NaSr2CsCl6 in R3, No. 146
functional: PET-MAD-S 1.6+D3(BJ) (machine-learned potential)
energy of formation: -2.62 eV/atom

TaAg2Ga3 in P4mm, No. 99
functional: r²SCAN
lowest optical phonon at the zone centre (negative if imaginary): -26.44 cm⁻¹